First-principles data

- trigonal Sn₂Pb₅Si (space group P3m1, no. 156): GGA-PBEsol calculated energy gap 0.00 eV
- hexagonal Hg₃SeTe₂ (space group P6₃mc, no. 186): r²SCAN volumetric mass density 7.721 g/cm^3, avg. NN distance rNN 2.762 Å, lattice constant a 4.555 Å, c-axis length 22.40 Å, ⟨dNN⟩ (Hg site, 4-fold coordination) 2.795 Å
- triclinic BeInAlTeSe₃ (space group P1, no. 1): r²SCAN CBM effective mass 0.20 m0
- Cd3MgSTe3 (space group R3m): GGA-PBEsol Debye temperature from elastic wave velocities 172.8 K
- trigonal InGaAlN₃ (space group P3m1, no. 156), at 2.5 GPa: r²SCAN volume change -1.377 %
- triclinic HgHBr (space group P1, no. 1), on the lattice of HgHI: rVV10 (remark: without LO-TO splitting) ω_max(Γ) 4296 cm^-1
- orthorhombic Sb₃Ga₂PAs₄ (space group Imm2, no. 44): optPBE-vdW ΔHf 0.08 eV/atom
- half-Heusler ZrRhBi: GGA-PBEsol (remark: without LO-TO splitting) ω_max(Γ) 196 cm^-1
- orthorhombic Sn₂GeSi₅ (space group Pmm2, no. 25): GGA-PBEsol incompressibility 73 GPa
- tetragonal NbPt₃ (space group P4/mmm, no. 123), on the lattice of MoPt3: BEEF-vdW density of states N(E) averaged over approximately EF ± 0.2 eV 0.788 states/eV per atom, Fermi velocity averaged over the Fermi surface 5.696 10⁵ m/s
- tetragonal Hf₄PtPd (space group P4/mmm, no. 123): DFT-LDA ΔHf -0.66 eV/atom
- rhombohedral Hf₂NiSn₃ (space group R3̄m, no. 166): HSE modulus of rigidity (Hill average) 44.60 GPa, Hill-averaged Young's modulus 118.2 GPa, second-order elastic constant C11 158.5 GPa, second-order elastic constant C12 82.56 GPa, second-order elastic constant C13 70.85 GPa, second-order elastic constant C33 271.4 GPa
- Na2Cu2TiTe4 (space group C2/m): GGA-PBEsol density of states N(E) averaged over approximately EF ± 0.2 eV 0.304 states/eV per atom, modulus of rigidity (Hill average) 13.49 GPa, Hill-averaged Young's modulus 36.05 GPa, ν_VRH 0.337, polycrystalline longitudinal elastic wave velocity vl 3.109 km s⁻¹, vt (polycrystal) 1.543 km s⁻¹
- orthorhombic NaAlH₄ (space group Cmcm, no. 63): r2SCAN+D3(BJ)-ATM calculated energy gap 5.39 eV
- tetragonal WMoSn (space group I4/mmm, no. 139), +0.5% biaxial strain in the (001) plane: GGA-PBEsol density of states N(E) averaged over approximately EF ± 0.2 eV 0.350 states/eV per atom, ΔE vs. the undeformed cell 0.950 meV per atom, average of the two in-plane principal stresses (tension taken as positive) 1.618 GPa
- trigonal BaMgCu₂Al₂ (space group P3̄m1, no. 164): GGA-PBEsol volume per atom 21.0 Å³/atom